Simulation summary

We ran transition-state theory on ωB97M-V//r2SCAN+rVV10 on bis(ethylcyclopentadienyl)ruthenium adsorbed on a full inhibitor layer of methanesulfonic acid (bound by MeSO3H + OH* → CH3SO3* + H2O; 3.4 per nm²), less one molecule per cell, on a-SiO₂ with an OH site density of 4.1 sites/nm² (1.45 nm² cell) (remark: not checked against measurements; one patch of a glass that a learned potential made; the slab has a lower form; with estimated vibrations) and found that its Arrhenius activation energy of molecular desorption (250 °C) is 0.86 eV, its log10 of the rate constant of molecular desorption in s⁻¹ (150 °C) is 8.0, its log10 of the rate constant of molecular desorption in s⁻¹ (250 °C) is 10.0 and its log10 of the rate constant of molecular desorption in s⁻¹ (350 °C) is 11.3. We ran transition-state theory on r2SCAN+rVV10 on Mo(CO)6 adsorbed on a full inhibitor layer of iodoethane (bound by EtI + H* → C2H5* + HI; 4.5 per nm²), less one molecule per cell, on a-Al₂O₃ with an OH site density of 7.2 sites/nm² (1.11 nm² cell) (remark: not checked against measurements; one patch of a glass that a learned potential made; the slab has a lower form; with estimated vibrations) and found that its Arrhenius activation energy of molecular desorption (250 °C) is 0.48 eV, its log10 of the prefactor of molecular desorption in s⁻¹ (250 °C) is 16.4, its log10 of the rate constant of molecular desorption in s⁻¹ (150 °C) is 10.7, its log10 of the rate constant of molecular desorption in s⁻¹ (250 °C) is 11.8 and its log10 of the rate constant of molecular desorption in s⁻¹ (350 °C) is 12.5. We ran transition-state theory on HSE06-D3(BJ)//r2SCAN+rVV10 on isopropanol adsorbed on amorphous Si3N4 with 4.3 NH2 and 4.3 NH per nm² (1.16 nm² cell) (remark: not checked against measurements; one patch of a glass that a learned potential made; the slab has a lower form) and found that its Arrhenius activation energy of molecular desorption (250 °C) is 0.81 eV, its log10 of the rate constant of molecular desorption in s⁻¹ (150 °C) is 7.2, its log10 of the rate constant of molecular desorption in s⁻¹ (250 °C) is 9.0, its log10 of the rate constant of molecular desorption in s⁻¹ (350 °C) is 10.3 and its log10 of the rate constant of molecular desorption in s⁻¹ (450 °C) is 11.2. We ran transition-state theory on r2SCAN+rVV10 on Mo(C6H6)2 adsorbed on a full inhibitor layer of acetic acid (bound by AcOH → C2H3O2* + ½ H2; 5.6 per nm²) on bare TiN(100) (1.78 nm² cell) (remark: not checked against measurements; a structure isn't fully relaxed; with estimated vibrations) and found that its Arrhenius activation energy of molecular desorption (250 °C) is 0.47 eV, its log10 of the prefactor of molecular desorption in s⁻¹ (250 °C) is 16.4, its log10 of the rate constant of molecular desorption in s⁻¹ (150 °C) is 10.8, its log10 of the rate constant of molecular desorption in s⁻¹ (250 °C) is 11.9 and its log10 of the rate constant of molecular desorption in s⁻¹ (350 °C) is 12.6.